First-principles data

Q: What does r2SCAN+rVV10 give for Sc4Pd2AgIn (R-3m)?
A: The electronic DOS in a window of about ±0.2 eV centered on the Fermi energy is 0.609 states/eV per atom.

Task: estimate the v2-sregTM result for NiAs-type titanium(II) selenide.
Answer: electronic DOS in a window of about ±0.2 eV centered on the Fermi energy 0.645 states/eV per atom and avg. Fermi velocity v_F 2.449 10⁵ m/s